{"formula": "Ba2SrP2O8", "sg": "R-3m", "case": "neutral helium interstitial (He_i), 26-atom simulation cell, with respect to the elemental phases", "xc": "MACE-MPA-0 (machine-learned potential)", "formation energy [eV]": 0.44}
{"formula": "VMo3N4", "sg": "P-3m1", "case": "neutral vacant nitrogen site (Va_N) (next to 3 Mo and 3 V), 32-atom simulation cell, with respect to the elemental phases", "xc": "PBEsol", "formation energy [eV]": 2.55}
{"formula": "Cu2InGaO4", "sg": "P-3m1", "case": "neutral vacant oxygen site (VO) (next to 1 Cu and 3 Ga), 32-atom simulation cell, with respect to the elemental phases", "xc": "PBEsol", "formation energy [eV]": 4.33}
{"formula": "WO3", "sg": "P4/mmm", "case": "neutral vacant oxygen site (VO) (site 2 of 2), -0.5% biaxial (001) strain, 32-atom supercell, W-rich conditions", "xc": "PBEsol", "remark": "doubtful", "formation energy [eV]": 0.05}